Q: What does DFT (r2SCAN) give for V<sub>W</sub> (q = 0) in CrWO<sub>4</sub> (P-42<sub>1</sub>m, No. 113) (supercell of 24 atoms)?
A: The net spin moment of the cell is 2 μB and the largest spin moment on one atom is 2.595 μB.